First-principles data

| Crystal | System | Theory | Remark | Mean Bader charge after the modification (surface As bonded to 1 Cl of the added atoms) [e] |
|---|---|---|---|---|
| GaAs (110) surface, bare before adsorption, with 13.3 × 10¹⁴ Cl atoms/cm² adsorbed | in-plane supercell area: 1.35 nm2 | r²SCAN+rVV10 | a rebuilt layer, which a real surface needn't reach | 0.65 |